First-principles data

formula, symmetry, system, method, result
ScGa2N3, P63mc, "nitrogen-site carbon (next to 3 Ga and 1 Sc), 1 in 24", SevenNet-l3i5 (machine-learned potential), substitution energy 2.76 eV
NiPdGe2, Pmn21, -, MACE-MPA-0 (machine-learned potential), Hill-averaged shear modulus GH 44.24 GPa; polycrystalline Young's modulus (Hill) 118.1 GPa; Poisson's ratio from the Hill-averaged bulk and shear moduli 0.335; isotropic aggregate VP 4.579 km s⁻¹; shear sound speed (polycrystalline) 2.281 km s⁻¹; elastic-constant Debye temperature TD 307.9 K